Simulation summary

| Formula | Functional | Remark | Thermodynamic threshold energy at 0 K [eV] |
|---|---|---|---|
| Cl-atom loss on electron ionization of gaseous MoCl5(AsH3) (products: MoCl4(AsH3)⁺ + Cl + 2 e⁻) | PBE0-D3(BJ)//ωB97X-D3(BJ) | not checked against measurements | 10.18 |
| the gas-phase ion-pair formation e⁻ + AlH3(CO) → AlH3⁻ + CO⁺ + e⁻ | ωB97M-V//ωB97X-D3(BJ) | not checked against measurements | 14.35 |